Reacted AlCl3 (split into AlCl2 (on Al and F) and Cl (on Al)) on partially F-terminated AlN(0001) (three F to every four top Al atoms) (adsorption density 1.00 nm⁻²) was studied in r2SCAN on r2SCAN+rVV10 geometries (remark: the slab has an unscreened polarization field; other products may be lower), where its adsorbate-induced vacuum level shift relative to the adsorbate-free surface equals 0.74 eV.
Within r2SCAN on r2SCAN+rVV10 geometries, the adsorbed product of the step O-H* + ZnEt2 → O-ZnEt* + C2H6 on ZnO(0001) (wurtzite, hydroxylated, 5.6 bridging OH/nm²) (adsorption density 0.92 nm⁻²) (remark: the slab has an unscreened polarization field; the product may have lower forms) is found to have an adsorbate-induced vacuum level shift relative to the adsorbate-free surface of 0.77 eV.
Intact adsorbed AsH3 on HfO2(-111) (monoclinic, hydroxylated, 2.3 terminal OH nm⁻² + 2.3 bridging OH nm⁻²) (adsorption density 0.76 nm⁻²) was studied in r2SCAN on r2SCAN+rVV10 geometries, where its adsorbate-induced vacuum level shift relative to the adsorbate-free surface equals -0.27 eV.
Intact adsorbed Ti(OMe)4 on amorphous SiO2 surface with OH at an areal density of 4.1 nm⁻² (adsorption density 0.69 nm⁻²) was studied in r2SCAN on r2SCAN+rVV10 geometries (remark: one small patch, and a learned potential made the glass; the surface is metastable, as it has a lower form), where its adsorbate-induced vacuum level shift relative to the adsorbate-free surface equals -0.77 eV.
Intact adsorbed TiCl4 on pristine α-Al2O3(0001) (adsorption density 0.73 nm⁻²) was studied in r2SCAN on r2SCAN+rVV10 geometries (remark: partly dissociated, with a bond stretched by over 18%), where its adsorbate-induced vacuum level shift relative to the adsorbate-free surface equals 0.55 eV.
Reacted MoF6 (split into F5Mo (on O and Ti) and F (on Ti)) on bare, unpassivated (101) surface of the anatase polymorph of TiO2 (adsorption density 0.86 nm⁻²) was studied in r2SCAN on r2SCAN+rVV10 geometries (remark: other products may be lower), where its adsorbate-induced vacuum level shift relative to the adsorbate-free surface equals 0.63 eV.
The adsorbed product of the step N-Hf(NH2)(NEtMe)2* + NH3 → N-Hf(NH2)2(NEtMe)* + HNEtMe (earlier: Hf(NEtMe)4 binds at N-H and loses NEtMe as HNEtMe, then NH3 replaces the grafted group's NEtMe with NH2, releasing HNEtMe) on (0001) surface of β-Si3N4 with NH2 and NH coverages of 6.0 and 6.0 nm⁻² (adsorption density 0.67 nm⁻²) was studied in r2SCAN on r2SCAN+rVV10 geometries (remark: the product may have lower forms), where its adsorbate-induced vacuum level shift relative to the adsorbate-free surface equals 0.45 eV.
Within r2SCAN on r2SCAN+rVV10 geometries, intact adsorbed Si(OEt)4 on InGaZnO4 (amorphous, bare surface) (adsorption density 0.86 nm⁻²) (remark: one small patch, and a learned potential made the glass; at best metastable, as a reacted form is lower) is found to have an adsorbate-induced vacuum level shift relative to the adsorbate-free surface of -1.08 eV.